Calculated properties

Formula & Space group & Case & Method & Mean outward shift of the defect site's first shell of neighbours [Å] & Largest shift of a host atom [Å] \\
\hline
BeCd3S2Se2 & P3m1 & neutral S_Se (next to 3 Be and 1 Cd), simulation box of 32 atoms & DFT (r2SCAN) & -0.092 & 0.095 \\